DFT results

GGA-PBEsol run on ScZrBi in I4/mmm, -3% biaxial strain in the (110) plane finished: atomic volume = 22 A^3/atom
r²SCAN run on rhombohedral HfSeBr2 in R3m (remark: doubtful: the cell is unstable against strain in DFT) finished: C11 = 38.05 GPa, C12 = 46.50 GPa, C13 = 7.83 GPa, C33 = 12.92 GPa, C44 = 7.59 GPa